First-principles data

In3N2P (space group P3m1) / HISS / calculated band gap Eg 0.00 eV
ZnSnF6 (space group P312) / r2SCAN+D3(BJ) / calculated band gap Eg 4.62 eV
Al5BN4P2 (space group P3m1) / PET-MAD-S 1.6 (machine-learned potential) / average volume per atom 12.1 Å3/atom
Hf3InMn2 (space group Cmmm) / HISS (remark: doubtful: a missing or small moment may come from starting with too little spin, or none; without LO-TO splitting) / maximum zone-center phonon frequency (no LO-TO splitting) 248 1/cm